{"compound": "Cr2MoCu12", "space_group": "I4/m", "method": "PET-OMat-S (machine-learned potential)", "lowest q = 0 optical phonon frequency ν_opt (minus sign if imaginary) [cm-1]": 112.9}
{"compound": "SnTi₃", "space_group": "Pm3̄m, No. 221", "system": "-1.2% biaxial strain in the (110) plane", "method": "rev-vdW-DF2", "electronic density of states near the Fermi level (within about 0.2 eV) [states/eV per atom]": 1.493, "energy difference ΔE with respect to the unstrained lattice [meV per atom]": 4.148, "mean in-plane normal stress in the tension-positive convention [GPa]": -2.858}
{"compound": "SrYAuS3", "space_group": "Cmcm", "method": "WC", "remark": "doubtful: it includes the strain energy of another functional's geometry", "energy per atom referenced to the P21/m structure [meV per atom]": -3.71}
{"compound": "MoCaSrO₅", "space_group": "P1, No. 1", "method": "r2SCAN meta-GGA", "remark": "doubtful", "hole effective mass (harmonic mean over directions) [m0]": 2.992}
{"compound": "cubic ZrBaO₃", "space_group": "Pm3̄m, No. 221", "method": "HISS", "remark": "doubtful", "hole effective mass (harmonic mean over directions) [m0]": 1.165}
{"compound": "Ni₃Mn₃Fe", "space_group": "R3m, No. 160", "method": "GGA-PBEsol", "electronic density of states near the Fermi level (within about 0.2 eV) [states/eV per atom]": 1.503}
{"compound": "Cs₂GeCl₂At₂", "space_group": "I4/mmm, No. 139", "method": "PET-MAD-S 1.6 (machine-learned potential)", "lowest q = 0 optical phonon frequency ν_opt (minus sign if imaginary) [cm-1]": -153.8}
{"compound": "Sc₂Pb₂O₅", "space_group": "P4/mmm, No. 123", "method": "r2SCAN meta-GGA", "effective mass of electrons [m0]": 0.28}
{"compound": "Au3AgIn3Bi2", "space_group": "C2221", "method": "GGA-PBEsol", "enthalpy of formation [eV atom⁻¹]": -0.09}
{"compound": "GaIn₂B₂N₅", "space_group": "R3m, No. 160", "method": "LAK", "hole effective mass (harmonic mean over directions) [m0]": 0.529}
{"compound": "Al₂YLaO₆", "space_group": "R32, No. 155", "method": "r2SCAN meta-GGA", "V/N [Å3/atom]": 10.5}
{"compound": "WZrSe₂Te₂", "space_group": "P3̄m1, No. 164", "method": "rev-vdW-DF2", "calculated band gap [eV]": 0.00}